1. CaMg₂Sb₂(10-11) (P-3m1), 14.2 Å thin film: r2SCAN γ_surf 0.83 J m-2
2. SrCd2PSb (P3m1), (11-20) surface, 4.5 Å film: vdW-DF-cx γ_surf 0.69 J m-2
3. MnP-type NiSi(0 0 1), 8.3 Å thin film: PBEsol γ_surf 2.14 J m-2
4. Si₃CSn₂(1 0 0) (Imm2), 11.2 Å thin film: PBEsol γ_surf 0.61 J m-2
5. FePtSi4 (R-3m), (11-20) surface, 3.8 Å film: PBE (remark: doubtful: it includes the strain energy of another functional's geometry) γ_surf 1.33 J m-2
6. bcc Ta(1 1 0), 13.9 Å thin film: LDA (remark: doubtful: it includes the strain energy of another functional's geometry) γ_surf 2.65 J m-2 [lab value: Ta (bcc, Im-3m): mean surface energy = 2.9 J/m² (best value, extrapolated to 0 K)]
7. KNi₂S₂(1 0 1) (I4/mmm), 3.7 Å thin film: PET-OMat-S (machine-learned potential) γ_surf 0.19 J m-2
8. Ga3Al2As4Sb (R3m), (11-20) surface, 8.2 Å film: PET-MAD-S 1.6 (machine-learned potential) γ_surf 0.66 J m-2
9. NbWSi₄(1 0 0) (C2/m), 16.0 Å thin film: PBEsol γ_surf 2.37 J m-2
10. C54 TiSi2 (Fddd), (100) surface, 7.1 Å film: PBE (remark: doubtful: it includes the strain energy of another functional's geometry) γ_surf 2.10 J m-2
11. CuPt-ordered Ga₂PAs(11-20), 5.9 Å thin film: LDA (remark: doubtful: it includes the strain energy of another functional's geometry) γ_surf 0.95 J m-2
12. RuNi₂Si₆(0 0 1) (Immm), 11.6 Å thin film: PET-MAD-S 1.6 (machine-learned potential) γ_surf 1.69 J m-2